MS2 gives Al3As2P (space group I-4m2) a directional harmonic mean hole mass ⟨1/mh*⟩⁻¹ of 0.339 m_0. mBJ predicts that ordered KLi4Ta0.5Nb0.5O5 (space group P1) (remark: doubtful) has a directional harmonic mean hole mass ⟨1/mh*⟩⁻¹ of 3.008 m_0. optB88-vdW gives an atomically thin sheet of ordered AlSe0.5S0.5 (space group P6_3mc) (1L) (remark: doubtful) a directional harmonic mean hole mass ⟨1/mh*⟩⁻¹ of 2.540 m_0. DFT (PBE) predicts that AlGa2O6Sc (space group Cm) (remark: doubtful) has a directional harmonic mean hole mass ⟨1/mh*⟩⁻¹ of 4.808 m_0. DFT (PBE) predicts that Cs2PtCl3Br3 (space group R3m) (remark: doubtful) has a directional harmonic mean hole mass ⟨1/mh*⟩⁻¹ of 1.884 m_0. DFT (PBEsol) gives S6Si2Sn (space group C2) (remark: doubtful) a directional harmonic mean hole mass ⟨1/mh*⟩⁻¹ of 2.017 m_0. revTPSS gives Be2LaO5Sc (space group Cc) a directional harmonic mean hole mass ⟨1/mh*⟩⁻¹ of 1.216 m_0. DFT (PBE) gives AuGaGeSe2Te2 (space group C2) (remark: doubtful: the gap is so narrow that the bands may be inverted) a directional harmonic mean hole mass ⟨1/mh*⟩⁻¹ of 0.091 m_0. BLYP predicts that ordered Hf0.5Ti0.5Ge0.5Si0.5O4 (space group Pm) has a directional harmonic mean hole mass ⟨1/mh*⟩⁻¹ of 1.790 m_0. AM05 gives YGa3Sc6N10 (space group Pm) a directional harmonic mean hole mass ⟨1/mh*⟩⁻¹ of 0.476 m_0. DFT (PBEsol) gives an atomically thin sheet of Hf2O6Sn (remark: doubtful) a directional harmonic mean hole mass ⟨1/mh*⟩⁻¹ of 3.174 m_0. DFT-LDA predicts that ordered TiNCl0.5Br0.5 (space group Pmm2) has a directional harmonic mean hole mass ⟨1/mh*⟩⁻¹ of 0.253 m_0.